Simulation summary

| Crystal | Case | Theory | Remark | Result |
|---|---|---|---|---|
| bare TiN(100) | reaction Mo(cht)(CO)3 → C10H7MoO3* + H* (by C-H scission, on the surface's metal atoms; Mo(cht)(CO)3 = tricarbonyl(cycloheptatriene)molybdenum) at a full inhibitor layer of ethanol (bound by EtOH → C2H5O* + ½ H2; 6.7 per nm²), less one molecule per cell,, 1.78 nm² cell | r2SCAN+rVV10 | - | net Bader charge of the reacting Ti atom at the TS 1.90 e; net Bader charge of the reacting C atom at the TS -0.01 e; net Bader charge of the reacting H atom at the TS -0.37 e |
| bare C54-phase TiSi<sub>2</sub>(001) | reaction MoCl5 → MoCl4* + Cl* at a full inhibitor layer of bis(dimethylamino)dimethylsilane (bound by SiMe2(NMe2)2 → SiC4H12N* + C2H6N*; 1.3 per nm²), less one molecule per cell,, simulation cell cross-section 1.57 nm² | r2SCAN+rVV10 | its electronic state is in doubt; the slab has a lower form | net Bader charge of the reacting Ti atom at the TS 1.38 e; net Bader charge of the reacting Si atom at the TS -0.42 e; net Bader charge of the reacting Mo atom at the TS 1.16 e; net Bader charge of the reacting Cl atom at the TS -0.65 e |